{"compound": "shorted capacitor of wurtzite Al0.67Sc0.33N (0001) on Ti-ended TiN(111) and under W(110)", "system": "8 cation planes thick, ordered alloy with zigzag chains of the rarer cation, rock-salt TiN and bcc W strained to fit the film, abrupt single-domain model, polarized toward the top interface, at the interface that the polarization points toward", "method": "r2SCAN+rVV10", "remark": "not checked against measurements; the bottom electrode is strained by up to 5.6%", "N_contacts/A for N(film)–W(electrode) [per nm²]": 1.2, "closest N(film)···W(electrode) contact [Å]": 2.73, "interatomic distance averaged over N(film)···W(electrode) contacts [Å]": 2.73, "N_contacts/A for Al(film)–W(electrode) [per nm²]": 19.3, "closest Al(film)···W(electrode) contact [Å]": 2.75, "interatomic distance averaged over Al(film)···W(electrode) contacts [Å]": 3.03}